## ScZr₂Al (P4/mmm)
rVV10 results
remark: doubtful
Fermi velocity averaged over the Fermi surface: 2.205 10⁵ m/s

## L10 MnPd
r2SCAN results
remark: not the ground state; doubtful
Fermi velocity averaged over the Fermi surface: 6.692 10⁵ m/s

## indium metal (Cmcm)
sX-LDA results
remark: doubtful
Fermi velocity averaged over the Fermi surface: 14.00 10⁵ m/s

## Ti2Rh (I4/mmm)
GW (G0W0@PBEsol) results
Fermi velocity averaged over the Fermi surface: 4.473 10⁵ m/s

## titanium (P6/mmm), +1.2% uniaxial strain along [1-100]
PBEsol results
Fermi velocity averaged over the Fermi surface: 2.242 10⁵ m/s
elastic strain energy: 1.164 meV atom⁻¹
uniaxial stress (tension positive): 1.894 GPa

## InSn (P4/mmm)
r2SCAN results
remark: doubtful
Fermi velocity averaged over the Fermi surface: 10.82 10⁵ m/s

## ScLa (P4/nmm)
HSE06 results
remark: doubtful
Fermi velocity averaged over the Fermi surface: 2.425 10⁵ m/s

## AlAgZn (P-6m2)
HSE06 results
remark: doubtful
Fermi velocity averaged over the Fermi surface: 10.28 10⁵ m/s

## PtAu₃ (C2/m), +2.4% biaxial strain in the (001) plane, other dimensions held
optB88-vdW results
Fermi velocity averaged over the Fermi surface: 7.549 10⁵ m/s

## ScZrRuCu (F4̄3m), on the lattice of ScZrRuIr
HSE06 results
remark: doubtful
Fermi velocity averaged over the Fermi surface: 5.557 10⁵ m/s

## MgYPdRh (F4̄3m)
WC results
Fermi velocity averaged over the Fermi surface: 4.619 10⁵ m/s

## NiAs-type titanium monosulphide, -0.8% biaxial strain in the (10-10) plane
LDA results
Fermi velocity averaged over the Fermi surface: 2.890 10⁵ m/s
elastic strain energy: 1.665 meV atom⁻¹
average of the two in-plane principal stresses (tension taken as positive): -2.487 GPa

## AgMg₂Ga (R3m)
LDA results
Fermi velocity averaged over the Fermi surface: 8.920 10⁵ m/s

## MoAu2Cu (P4/mmm)
PBEsol results
remark: doubtful
Fermi velocity averaged over the Fermi surface: 4.417 10⁵ m/s

## ordered Ba₀.₅Sr₀.₂₅Ca₀.₂₅ (F4̄3m)
WC results
remark: doubtful
Fermi velocity averaged over the Fermi surface: 1.884 10⁵ m/s

## Ag₂CuIn (I4/mmm)
PBEsol results
remark: doubtful
Fermi velocity averaged over the Fermi surface: 11.81 10⁵ m/s

## ordered Si₀.₇₅Sn₀.₂₅ (Pm3̄m)
HSE06 results
Fermi velocity averaged over the Fermi surface: 9.754 10⁵ m/s

## ZnSi (R3̄m)
LDA results
remark: doubtful
Fermi velocity averaged over the Fermi surface: 11.41 10⁵ m/s

## LiAgCu (Imm2)
SOGGA results
remark: doubtful
Fermi velocity averaged over the Fermi surface: 9.164 10⁵ m/s

## SrPd (R3̄m)
PBEsol results
remark: doubtful
Fermi velocity averaged over the Fermi surface: 2.545 10⁵ m/s

## ZrInSi₂ (P4/mmm)
r²SCAN-L results
remark: doubtful
Fermi velocity averaged over the Fermi surface: 6.099 10⁵ m/s

## AuPbAs (P3m1)
TM results
remark: doubtful
Fermi velocity averaged over the Fermi surface: 8.835 10⁵ m/s

## Ca2PtB (R3m)
rev-vdW-DF2 results
remark: doubtful
Fermi velocity averaged over the Fermi surface: 3.419 10⁵ m/s

## ZnRh₂In (Fm3̄m), on the lattice of LiRh2In
HISS results
remark: doubtful
Fermi velocity averaged over the Fermi surface: 9.605 10⁵ m/s

## MoNi₂Cu (P4/mmm)
MS-B86bl results
remark: doubtful
Fermi velocity averaged over the Fermi surface: 3.561 10⁵ m/s

## titanium monosilicide (P4/mmm), on the lattice of TiAl
GAM results
Fermi velocity averaged over the Fermi surface: 4.258 10⁵ m/s

## Nb₂CrMn (Fm3̄m)
PBEsol results
remark: doubtful
Fermi velocity averaged over the Fermi surface: 3.982 10⁵ m/s

## Ca₂AgIn (P4/mmm)
OFR2 results
remark: doubtful
Fermi velocity averaged over the Fermi surface: 4.869 10⁵ m/s

## ZrGa2Al (P4/mmm)
HSE06 results
remark: doubtful
Fermi velocity averaged over the Fermi surface: 7.634 10⁵ m/s

## AgSb (I4₁/amd)
r²SCAN-L results
remark: doubtful
Fermi velocity averaged over the Fermi surface: 7.794 10⁵ m/s

## HgHf₂Ti (P4/mmm)
PBEsol results
Fermi velocity averaged over the Fermi surface: 2.804 10⁵ m/s
Hill-averaged shear modulus GH: 44.70 GPa
E_VRH: 119.2 GPa
elastic stiffness coefficient c11: 187.7 GPa
elastic stiffness coefficient c12: 57.22 GPa
elastic stiffness coefficient c13: 110.0 GPa

## InSnSb (P3m1), on the lattice of AuSnSb
WC results
remark: doubtful
Fermi velocity averaged over the Fermi surface: 9.607 10⁵ m/s